Simulation summary

Rh$_8$Au (I4/mmm), biaxial ε$_∥$ = -2%, (001) plane
functional: r2SCAN
remark: doubtful
E(ε) − E(0): 15.12 meV/atom

ordered Ga$_{0.25}$Al$_{0.75}$Sb$_{0.25}$As$_{0.75}$ (P3m1), +2.4% (0001) biaxial strain, out-of-plane dimension fixed
functional: GFN1-xTB (tight binding)
E(ε) − E(0): 11.71 meV/atom
average in-plane normal stress (+ tensile, − compressive): 3.172 GPa

CuAu-ordered InGaP2 (P-4m2), +2.4% biaxial strain in the (001) plane, other dimensions held
functional: CHGNet 0.3.0 (machine-learned potential)
E(ε) − E(0): 10.28 meV/atom
average in-plane normal stress (+ tensile, − compressive): 2.582 GPa

ordered Cd$_{0.75}$Hg$_{0.25}$S (R3m), biaxial ε$_∥$ = +1%, (11$\bar{2}$0) plane
functional: Stillinger-Weber (force field)
E(ε) − E(0): 1.989 meV/atom
average in-plane normal stress (+ tensile, − compressive): 1.256 GPa

MgHg3Se3Te (P3m1), -1.5% biaxial strain in the (11-20) plane
functional: r2SCAN
E(ε) − E(0): 2.541 meV/atom
average in-plane normal stress (+ tensile, − compressive): -0.890 GPa

GeSc2S2Te2 (Imm2), +0.75% uniaxial strain along [010]
functional: r²SCAN+rVV10
E(ε) − E(0): 0.626 meV/atom
uniaxial stress (tension positive): 1.056 GPa

ordered LaAu$_2$ZnAl$_{0.5}$Ga$_{0.5}$ (C222), +1.8% [100]/[010] shear strain
functional: HSE06
E(ε) − E(0): 0.705 meV/atom
shear stress: 0.569 GPa

InGa$_4$Al$_2$Sb$_7$ (R3m), biaxial ε$_∥$ = -1.5%, (0001) plane
functional: r2SCAN
E(ε) − E(0): 5.185 meV/atom
average in-plane normal stress (+ tensile, − compressive): -1.851 GPa

Pb$_3$Ge$_5$Se$_2$Te$_6$ (Cm), +1% [100] uniaxial strain
functional: PBEsol
E(ε) − E(0): 0.325 meV/atom
uniaxial stress (tension positive): 0.394 GPa

Zn4Hg3Se3Te4 (R3m), -2% biaxial strain in the (0001) plane
functional: Stillinger-Weber (force field)
E(ε) − E(0): 6.201 meV/atom
average in-plane normal stress (+ tensile, − compressive): -1.886 GPa

alpha-Bi, +2.25% [1$\bar{1}$00]/[11$\bar{2}$0] shear strain
functional: BEEF-vdW
E(ε) − E(0): 0.950 meV/atom
shear stress: 0.388 GPa

BiNiO$_3$ (R3c), -1% [0001] uniaxial strain
functional: GAM
E(ε) − E(0): 0.509 meV/atom
uniaxial stress (tension positive): -1.033 GPa

Y$_5$ScGa$_2$O$_2$ (Amm2), +3% [010]/[100] shear strain
functional: PET-OMAD-S (machine-learned potential)
E(ε) − E(0): 2.867 meV/atom
shear stress: 1.564 GPa

B19 MoPt, biaxial ε$_∥$ = +1.5%, (001) plane
functional: MEAM (force field)
E(ε) − E(0): 9.831 meV/atom
average in-plane normal stress (+ tensile, − compressive): 7.157 GPa

ScAgHfS$_4$ (Imma), uniaxial ε_[010] = -3%, ε$_⊥$ = 0
functional: PBEsol
E(ε) − E(0): 7.079 meV/atom
uniaxial stress (tension positive): -3.569 GPa

InAlP2 (P-4m2), +1% uniaxial strain along [001]
functional: MACE-MPA-0 (machine-learned potential)
E(ε) − E(0): 0.502 meV/atom
uniaxial stress (tension positive): 0.683 GPa

ordered Cu$_2$HgSi$_{0.5}$Ge$_{0.5}$S$_2$Se$_2$ (P1), -2.4% (010) biaxial strain, out-of-plane dimension fixed
functional: r2SCAN
remark: doubtful: two programs disagree under PBEsol
E(ε) − E(0): 14.01 meV/atom

Pt2Si (I4/mmm), -1% uniaxial strain along [110]
functional: PET-OMat-S (machine-learned potential)
E(ε) − E(0): 1.339 meV/atom
uniaxial stress (tension positive): -2.876 GPa

Sn$_3$SeTe$_2$ (I4/mmm), +1.5% [001] uniaxial strain
functional: WC
E(ε) − E(0): 2.854 meV/atom
uniaxial stress (tension positive): 1.948 GPa

FeSi-type CrSi, -4.5% [110] uniaxial strain
functional: MACE-MPA-0 (machine-learned potential)
E(ε) − E(0): 19.71 meV/atom
uniaxial stress (tension positive): -10.54 GPa

La2Ni4CuSi3 (P-4m2), -1% biaxial strain in the (110) plane
functional: SevenNet-0 (machine-learned potential)
E(ε) − E(0): 0.992 meV/atom
average in-plane normal stress (+ tensile, − compressive): -0.971 GPa

ordered Mg$_{0.5}$Zn$_{0.25}$Hg$_{0.25}$Se (Cm), uniaxial ε_[100] = +2%, ε$_⊥$ = 0
functional: MACE-MPA-0 (machine-learned potential)
E(ε) − E(0): 2.700 meV/atom
uniaxial stress (tension positive): 1.571 GPa

VMoNi8 (P4/m), +1.6% uniaxial strain along [100], other dimensions held
functional: PET-OMat-S (machine-learned potential)
E(ε) − E(0): 2.680 meV/atom
uniaxial stress (tension positive): 4.596 GPa

beta-Ga$_2$Se$_3$, +1% [010] uniaxial strain
functional: r2SCAN
E(ε) − E(0): 0.319 meV/atom
uniaxial stress (tension positive): 0.476 GPa